Calculated properties

formula & symmetry & theory & remark & volume [Å³/atom] \\
\hline
inverse Heusler Mn$_2$NiSi & F-43m & DFT (PBEsol) & not the ground state & 11.0 \\
MgInCH & P4/mmm & DFT (PBEsol) & - & 12.6 \\